Computed values

Compound	Symmetry	Method	Remark	Result
Sr2Ti2SnO8	C2/m, #12	mTASK	-	mh* (harmonic average over directions) 1.864 m0
LaAlSb2S6	R3m	MS1	-	mh* (harmonic average over directions) 2.327 m0
Hg3Zn4S7	I-4m2	r2SCAN	-	mh* (harmonic average over directions) 0.285 m0
Ga5Al3Sb8	P3m1, #156	EV93	-	mh* (harmonic average over directions) 0.123 m0
Ba2MgP2	Cmc2_1, #36	AK13	-	mh* (harmonic average over directions) 0.844 m0
NaAgCl6	R-3	rev-vdW-DF2	doubtful	mh* (harmonic average over directions) 3.587 m0
Ge2SO3	P21	r2SCAN+rVV10	-	mh* (harmonic average over directions) 3.050 m0; ΔH_mix relative to GeO2 (P41212) and GeS2 (P41212) 36.48 meV atom⁻¹
SrCa5Se6	C2/m	r2SCAN	-	mh* (harmonic average over directions) 0.436 m0
In2GaAl2Sb5	I-4m2	optB86b-vdW	doubtful: the gap is so narrow that the bands may be inverted	mh* (harmonic average over directions) 0.045 m0
AgBC4P2N2	Cmm2, #35	r2SCAN+D3(BJ)	-	mh* (harmonic average over directions) 1.746 m0; ω_max(Γ) of the simulation cell 2324 1/cm
BaPdF6 (barium hexafluoropalladate)	Fm-3m, #225	PBEsol	doubtful	mh* (harmonic average over directions) 7.200 m0
Ba2SrZn3O6	C2, #5	r2SCAN+D3(BJ)	-	mh* (harmonic average over directions) 2.305 m0; ω_max(Γ) of the simulation cell 649.7 1/cm; ΔH_mix relative to BaZnO2 (P3121) and SrZnO2 (P3121) 1.491 meV atom⁻¹